| formula | symmetry | method | remark | magnetic moment [μ_B/atom] |
|---|---|---|---|---|
| MgCd₃C₄O₁₂ | #148 | r²SCAN+rVV10 | - | 0.00 |
| Ga₃LaCaO₇ | #35 | hybrid DFT (HSE06) | - | 0.00 |
| Al₃₁PdO₄₈ | #146 | DFT (r2SCAN) | the magnetic order is undecided | 0.01 |
| chalcopyrite AlInAs₂ | - | DFT (r2SCAN) | - | 0.00 |
| NbFeTe₃ | #11 | DFT (r2SCAN) | - | 0.00 |
| Zr5AsS4 | Immm | DFT (r2SCAN) | - | 0.00 |
| NiBaTeO₆ | #149 | DFT (r2SCAN) | - | 0.00 |
| TaHf₂C₃ | #164 | DFT (r2SCAN) | - | 0.00 |
| BiSrLi | #62 | DFT (r2SCAN) | - | 0.00 |
| MnPd6Bi | Fm-3m | DFT (r2SCAN) | - | 0.00 |
| ScBiTe₃ | #160 | hybrid DFT (HSE06) | - | 0.00 |
| VPd15B8 | Cm | DFT (LDA) | - | 0.00 |